As measured, MgAl2O4 (Fd-3m) has a formation enthalpy of -2300.3 kJ/mol (spinel, 298 K).
Q: What does HSE06 hybrid DFT give for MgAl2O4 spinel?
A: The formation energy from the elements is -3.10 eV atom⁻¹.

Task: estimate the r2SCAN meta-GGA result for Cd5Al3 [P4/mmm].
Answer: formation energy from the elements 0.16 eV atom⁻¹

Task: estimate the DFT (PBEsol) result for Cs3RbBr8 [Cm].
Answer: formation energy from the elements -1.39 eV atom⁻¹

Task: estimate the MACE-MPA-0 (machine-learned potential) result for Cs4BeAs2 [R-3m].
Answer: formation energy from the elements -0.38 eV atom⁻¹

Task: estimate the DFT (PBEsol) result for ScRhCuMg [F-43m].
Answer: formation energy from the elements -0.46 eV atom⁻¹

Task: estimate the DFT-LDA result for RbFeF6 [R-3m] (remark: doubtful: it includes the strain energy of another functional's geometry).
Answer: formation energy from the elements -2.28 eV atom⁻¹

Task: estimate the DFT (PBEsol) result for Cd2HgSeTe2 [Cm].
Answer: formation energy from the elements -0.34 eV atom⁻¹

Q: What does r2SCAN meta-GGA give for Ta3TeS [Cmcm] (remark: doubtful: it includes the strain energy of another functional's geometry)?
A: The formation energy from the elements is -0.52 eV atom⁻¹.

Q: What does SevenNet-l3i5 (machine-learned potential) give for BaCaCu4In2 [Pmm2]?
A: The formation energy from the elements is -0.17 eV atom⁻¹.

Q: What does DFT (PBEsol) give for Cd2Hg2SeTe3 [P3m1]?
A: The formation energy from the elements is -0.26 eV atom⁻¹.

Q: What does MS-PBEl give for CaSe3 [Pc]?
A: The formation energy from the elements is -0.94 eV atom⁻¹.

Task: estimate the LAK result for MnGa2Sn6 [P-62m] (remark: not the ground state; doubtful: it includes the strain energy of another functional's geometry).
Answer: formation energy from the elements 0.32 eV atom⁻¹

Task: estimate the HSE06 hybrid DFT result for Hg8Se3Te5 [P3m1] (remark: doubtful: it includes the strain energy of another functional's geometry).
Answer: formation energy from the elements -0.27 eV atom⁻¹

Task: estimate the RPA@r2SCAN result for SrMgS4 [I222].
Answer: formation energy from the elements -1.40 eV atom⁻¹

Task: estimate the r2SCAN meta-GGA result for MgNi2In [P4/mmm].
Answer: formation energy from the elements -0.16 eV atom⁻¹

Q: What does DFT-LDA give for TiNiGa [I4mm]?
A: The formation energy from the elements is -0.49 eV atom⁻¹.

Task: estimate the optB88-vdW result for YTaN2 [P63/mmc].
Answer: formation energy from the elements -1.77 eV atom⁻¹

Task: estimate the r2SCAN meta-GGA result for Hf2S3Se [P-3m1] (remark: doubtful: it includes the strain energy of another functional's geometry).
Answer: formation energy from the elements -1.76 eV atom⁻¹

Task: estimate the r2SCAN+rVV10 result for CsTlSe [P4/nmm] (remark: doubtful: it includes the strain energy of another functional's geometry).
Answer: formation energy from the elements -0.87 eV atom⁻¹

Task: estimate the r2SCAN meta-GGA result for Ta2NbN3 [P-62c].
Answer: formation energy from the elements -1.35 eV atom⁻¹

Q: What does BLYP give for YRh2NiB [P4/mmm]?
A: The formation energy from the elements is -0.74 eV atom⁻¹.

Task: estimate the r2SCAN meta-GGA result for Ir3S8 [R-3].
Answer: formation energy from the elements -0.45 eV atom⁻¹

Task: estimate the MS2 result for CdHg3TeSe3 [Cm] (remark: doubtful: it includes the strain energy of another functional's geometry).
Answer: formation energy from the elements -0.25 eV atom⁻¹

Task: estimate the rVV10 result for Hf4SSe5Te2 [Pm].
Answer: formation energy from the elements -1.02 eV atom⁻¹

Q: What does SevenNet-l3i5 (machine-learned potential) give for Li2MgCl4 [Cmmm]?
A: The formation energy from the elements is -1.87 eV atom⁻¹.

Task: estimate the PBEsol+SOC result for La2RuAgC [P4/mmm] (remark: doubtful: it includes the strain energy of another functional's geometry).
Answer: formation energy from the elements -0.22 eV atom⁻¹

Task: estimate the r2SCAN+D3(BJ) result for Pd2SeS3 [P-3m1].
Answer: formation energy from the elements -0.32 eV atom⁻¹

Q: What does r2SCAN meta-GGA give for ZrTaNb [I4mm]?
A: The formation energy from the elements is 0.08 eV atom⁻¹.

Task: estimate the HSE06 hybrid DFT result for Mg2PtAuGa [C2/c].
Answer: formation energy from the elements -0.68 eV atom⁻¹

In experiments on NaHSe (II, R-3m), the formation enthalpy is -27.8 kcal/mol.
Q: What does r2SCAN meta-GGA give for NaHSe [P21/m]?
A: The formation energy from the elements is -0.71 eV atom⁻¹.

Q: What does MS-B86bl give for SrAg5Cd [I-4m2] (remark: doubtful: it includes the strain energy of another functional's geometry)?
A: The formation energy from the elements is -0.17 eV atom⁻¹.

Q: What does DFT (PBEsol) give for CuIn5 [P4/mmm]?
A: The formation energy from the elements is 0.04 eV atom⁻¹.